* HfSi$_{2}$TaW$_{2}$ (space group Fmm2), neutral hafnium vacancy (VHf), 36-atom host supercell: hybrid DFT (HSE06) density of states within about 0.4 eV of the Fermi energy 0.508 states/eV per atom
* AuIr$_{2}$Zn$_{4}$ (space group Cmmm), neutral gold vacancy (VAu), 28-atom host supercell: hybrid DFT (HSE06) density of states within about 0.4 eV of the Fermi energy 0.237 states/eV per atom
* In$_{5}$Sr (space group F$\bar{4}$3m): DFT (PBEsol) density of states within about 0.4 eV of the Fermi energy 0.558 states/eV per atom
* In$_{5}$PdZr (space group P4/mmm): DFT (PBEsol) density of states within about 0.4 eV of the Fermi energy 0.473 states/eV per atom
* Rh$_{7}$Ru$_{5}$ (space group P2/m), substitutional gold impurity at the rhodium site (AuRh) (next to 5 Rh and 7 Ru), 1 of 14 replaced: MS1 density of states within about 0.4 eV of the Fermi energy 0.989 states/eV per atom
* CaMo$_{2}$O$_{4}$ (space group Cmcm), neutral molybdenum vacancy (VMo), 42-atom host supercell: DFT (r2SCAN) density of states within about 0.4 eV of the Fermi energy 0.357 states/eV per atom
* Ge$_{2}$Ni$_{2}$Pd$_{4}$Si (space group Amm2): optB88-vdW density of states within about 0.4 eV of the Fermi energy 0.286 states/eV per atom
* Y4SbBi3 (space group P2/c), neutral Sb vacancy, 32-atom cell: r²SCAN+D3(BJ)-ATM (remark: doubtful: the average over energy may be far from the value at the Fermi level itself, and can even change the other way) density of states within about 0.4 eV of the Fermi energy 0.203 states/eV per atom
* Te$_{4}$TiZr (space group P2/m), neutral tellurium on the titanium site (TeTi), 24-atom host supercell: optB88-vdW density of states within about 0.4 eV of the Fermi energy 0.449 states/eV per atom
* Hf$_{2}$MnPd$_{9}$ (space group P4/mmm), neutral palladium vacancy (VPd) (site 3 of 4), 24-atom host supercell: DFT (r2SCAN) density of states within about 0.4 eV of the Fermi energy 0.381 states/eV per atom, spin polarization P close to the Fermi level 3.33 %, cell spin magnetic moment 9.014 μB, highest spin magnetic moment among all atomic sites 4.385 μB
* NbPd$_{6}$Sn (space group P4/mmm): DFT (r2SCAN) density of states within about 0.4 eV of the Fermi energy 0.517 states/eV per atom
* Hf4AuZn3 (space group Pmm2): MS1 density of states within about 0.4 eV of the Fermi energy 0.863 states/eV per atom
* Ge$_{2}$IrMgSr (space group I$\bar{4}$m2), neutral iridium vacancy (VIr), 25-atom host supercell: r²SCAN+SOC density of states within about 0.4 eV of the Fermi energy 0.483 states/eV per atom
* AsSe$_{3}$Y$_{4}$ (space group Cmmm): DFT (PBEsol) density of states within about 0.4 eV of the Fermi energy 0.424 states/eV per atom
* paramontroseite vanadium dioxide (space group Pnma), substitutional calcium impurity at the vanadium site (Ca$_{\mathrm{V}}$), 1 of 8 replaced: DFT (r2SCAN) density of states within about 0.4 eV of the Fermi energy 0.255 states/eV per atom, spin polarization P close to the Fermi level 90.29 %, cell spin magnetic moment 5 μB, highest spin magnetic moment among all atomic sites 1.173 μB
* LTO La$_{2}$NiO$_{4}$, substitutional europium impurity at the lanthanum site (EuLa), x_Eu = 25%: OFR2 density of states within about 0.4 eV of the Fermi energy 0.616 states/eV per atom, spin polarization P close to the Fermi level 81.46 %, cell spin magnetic moment 9.927 μB, highest spin magnetic moment among all atomic sites 6.165 μB